Computed values

[vdW-DF-C09] ordered In0.5Ga0.5N (Ima2, No. 46) (remark: doubtful: it includes the strain energy of another functional's geometry): formation energy = -0.42 eV/atom
[PBE] Ta4WNbC6 (tantalum tungsten niobium carbide) (P3m1, No. 156): formation energy = -0.51 eV/atom
[SCAN] HfTa3Se8 (hafnium tantalum selenide) (I-42m, No. 121) (remark: doubtful: it includes the strain energy of another functional's geometry): formation energy = -0.45 eV/atom
[rev-vdW-DF2] Pb4SSe3 (Pmm2): formation energy = -0.59 eV/atom
[r2SCAN] Sr2TiTaO6 (strontium titanium tantalum oxide) (P4/mmm, No. 123) (remark: doubtful: it includes the strain energy of another functional's geometry): formation energy = -3.36 eV/atom
[r2SCAN] Bi2LuAlO6 (bismuth lutetium aluminum oxide) (R3, No. 146) (remark: doubtful: it includes the strain energy of another functional's geometry): formation energy = -2.30 eV/atom
[PBEsol] BaSrRu2O6 (barium strontium ruthenium oxide) (Amm2, No. 38): formation energy = -1.81 eV/atom
[r2SCAN] cubic germanium(II) selenide: formation energy = -0.14 eV/atom [measured: GeSe (Pnma): formation enthalpy = -50.3 kJ/mol (298.15 K)]
[SevenNet-0 (machine-learned potential)] Y4As3F3 (P2/m, No. 10): formation energy = -2.36 eV/atom
[PET-OMat-S (machine-learned potential)] Rh3Cu (Pmmm): formation energy = 0.05 eV/atom
[PET-OMat-S+D3(BJ) (machine-learned potential)] ZrSiC2 (P63mc): formation energy = -0.01 eV/atom
[r2SCAN] HgInGaTe4 (mercury indium gallium telluride) (Aem2, No. 39) (remark: doubtful: it includes the strain energy of another functional's geometry): formation energy = -0.36 eV/atom
[PBE+U] Sr3FeVO7 (strontium iron vanadium oxide) (I4mm, No. 107): formation energy = -2.73 eV/atom
[SevenNet-l3i5 (machine-learned potential)] ZnAuAlO4 (zinc gold aluminum oxide) (R3m, No. 160): formation energy = -1.33 eV/atom
[PBE] MoMn intermetallic (R-3m, No. 166) (remark: not the ground state): formation energy = 0.34 eV/atom
[PBE] Al3InN4 (P-43m): formation energy = -0.95 eV/atom
[PBE] Nb4TiCN4 (R3m, No. 160): formation energy = -1.05 eV/atom
[PBE] K2BiNbO6 (potassium bismuth niobium oxide) (P4/mmm, No. 123) (remark: doubtful: it includes the strain energy of another functional's geometry): formation energy = -1.79 eV/atom
[r2SCAN] Ca2ZrTiO6 (calcium zirconium titanium oxide) (I4/m, No. 87): formation energy = -3.47 eV/atom
[PBEsol] MnCoNi intermetallic (I4mm, No. 107) (remark: not the ground state): formation energy = 0.12 eV/atom
[PBEsol] Sr2HfTiO6 (Amm2): formation energy = -3.34 eV/atom
[r2SCAN] PbCaTiZrO6 (F-43m, No. 216): formation energy = -3.04 eV/atom
[SCAN] Mo3S4Se2 (P3m1) (remark: doubtful: it includes the strain energy of another functional's geometry): formation energy = -0.58 eV/atom
[PBEsol] Sn2HfZrO6 (tin hafnium zirconium oxide) (P4/mmm, No. 123): formation energy = -2.40 eV/atom
[PBEsol] TaCoNi2Al2 intermetallic (Amm2, No. 38): formation energy = -0.43 eV/atom
[LDA] TiIr2PtSi4 (titanium iridium platinum silicide) (Pm, No. 6) (remark: doubtful: it includes the strain energy of another functional's geometry): formation energy = -0.51 eV/atom
[MACE-MPA-0+D3(BJ) (machine-learned potential)] Sr2ZrSnO6 (Amm2): formation energy = -2.95 eV/atom
[PBE+U] Eu3CdNb2O9 (P-3m1): formation energy = -2.96 eV/atom
[MACE-MPA-0 (machine-learned potential)] Nb3MoSi4 (niobium molybdenum silicide) (Pm, No. 6): formation energy = -0.48 eV/atom
[LDA] Cd3Ga2SnO8 (cadmium gallium tin oxide) (Cm, No. 8) (remark: doubtful: it includes the strain energy of another functional's geometry): formation energy = -1.68 eV/atom
[SevenNet-0 (machine-learned potential)] Zr4CN (P2/c, No. 13): formation energy = -0.92 eV/atom
[rSCAN] SrCaCr2Bi4 intermetallic (P4mm, No. 99) (remark: not the ground state; doubtful: it includes the strain energy of another functional's geometry): formation energy = -0.39 eV/atom